DFT results

Calculations on BaAgAuF12 (Pmm2) with r²SCAN+D3(BJ) (remark: doubtful: the cell and its end members may not have kept one structure) yield an energy relative to the composition-weighted average of BaAu2F12 and BaAg2F12 in their P-4m2 forms of -0.916 meV per atom.